Simulation summary

[PET-OMat-S (machine-learned potential)] Pb2GeSi in C2/m (remark: without LO-TO splitting): ω_max(Γ) = 479 cm-1
[BLYP] PdPt₃Si₈Ti₄ in Pm: DOS within ~0.4 eV of EF = 0.569 states/eV per atom
[PW91] Mg6LaAg in Amm2, at 1.5 GPa (remark: doubtful): D(EF) = 0.393 states/eV per atom
[EAM (force field)] Co₉MoTaTi in P4mm: lowest ω_opt(Γ) (< 0 if imaginary) = 88.66 cm-1